Calculated properties

Q: What does PET-OMat-S (machine-learned potential) give for ordered Mg₀.₅Zn₀.₅O (R3̄m, #166) (biaxial ε_∥ = +1.5%, (0001) plane)?
A: The elastic strain energy is 4.540 meV/atom and the average in-plane stress (tensile positive) is 4.804 GPa.

Task: estimate the rigid-ion Morse (force field) result for Sr₃ZrTi₂O₉ (P4/mmm, #123) (biaxial ε_∥ = +2.4%, (001) plane).
Answer: elastic strain energy 14.45 meV/atom and average in-plane stress (tensile positive) 7.082 GPa

Q: What does PET-OMat-S (machine-learned potential) give for rock-salt ScN (Fm-3m) (-1% biaxial strain in the (001) plane)?
A: The elastic strain energy is 3.174 meV/atom and the average in-plane stress (tensile positive) is -4.503 GPa.

Task: estimate the PBE result for In₃ScO₆ (R3, #146) (biaxial ε_∥ = -2.25%, (0001) plane).
Answer: elastic strain energy 12.74 meV/atom and average in-plane stress (tensile positive) -6.970 GPa

Q: What does GFN1-xTB (tight binding) give for Co₃NiSi₈ (C2/m, #12) (biaxial ε_∥ = +1%, (001) plane)?
A: The elastic strain energy is 1.375 meV/atom and the average in-plane stress (tensile positive) is 1.528 GPa.

Task: estimate the r2SCAN result for ordered W₀.₅Mo₀.₅Si₂ (P2, #3) (biaxial ε_∥ = -1.5%, (001) plane) (remark: doubtful: it includes the strain energy of another functional's geometry).
Answer: elastic strain energy 13.16 meV/atom

Task: estimate the CHGNet 0.3.0 (machine-learned potential) result for ZrOHCl (Pmm2, #25) (biaxial ε_∥ = +1.6%, (001) plane) (remark: doubtful: it relaxed to a cell whose proportions differ from the given one's by over 8%).
Answer: elastic strain energy 2.005 meV/atom and average in-plane stress (tensile positive) 1.687 GPa

Q: What does MACE-MPA-0 (machine-learned potential) give for GeSi₁₃ (Cm, #8) (biaxial ε_∥ = -4.5%, (001) plane)?
A: The elastic strain energy is 40.27 meV/atom and the average in-plane stress (tensile positive) is -7.042 GPa.

Task: estimate the LDA result for Hf2Zr2S3Se5 (P3m1) (+2% biaxial strain in the (0001) plane).
Answer: elastic strain energy 8.616 meV/atom and average in-plane stress (tensile positive) 2.925 GPa

Q: What does PBEsol give for Mg₃SeTe₂ (P3m1, #156) (biaxial ε_∥ = -1%, (0001) plane)?
A: The elastic strain energy is 1.343 meV/atom and the average in-plane stress (tensile positive) is -0.685 GPa.

Q: What does PBEsol give for Sc₂InN₃ (C2/m, #12) (+0.75% uniaxial strain parallel to [001])?
A: The elastic strain energy is 0.600 meV/atom and the longitudinal stress in uniaxial tension (+) or compression (−) is 2.365 GPa.

Task: estimate the MACE-MPA-0 (machine-learned potential) result for Fe (I4/mmm) (+2.25% shear strain between [100] and [001]) (remark: doubtful).
Answer: elastic strain energy 1.953 meV/atom and shear stress τ 2.695 GPa